Compound	Case	Method	Remark	Result
Al(N(CH3)2)3 adsorbed on Al/Ni-terminated NiAl(110) precovered with 2.4 acac per nm²	1.64 nm² cell, acac: acetylacetonate	r2SCAN+rVV10//rev-vdW-DF2	a rough estimate, and no saddle	penetration energy of the molecule through the preadsorbed layer vs. gas phase 0.02 eV
a-SiC:H with 42 at.% H (modeled as Si40C44H60)	reaction Si-Si + H2S → Si-SH + H-Si of one molecule with one Si-Si bond, at one 2.4 Å bond selected for low transition-state energy, attacked Si coordinated by 3 C and 1 Si, leaving Si by 3 C and 1 Si, its other bonds at 96°, 101° and 118° to the breaking bond	r2SCAN+rVV10	this method missed its lab check on reaction energies; the glass is a bond-switching model; other bonds change too	reaction energy relative to the gas-phase molecule and the pristine glass (negative = exothermic) 0.23 eV